Crystal & Space group & System & Method & IP [eV] \\
\hline
Ge₂Sb₂SeTe₄ & No. 8 & (0 1 0) slab, t_film = 11.8 Å & DFT-LDA & 4.8 \\
BaAg₂Te₂ & No. 62 & (0 1 0) slab, t_film = 9.2 Å & DFT (PBEsol) & 4.3 \\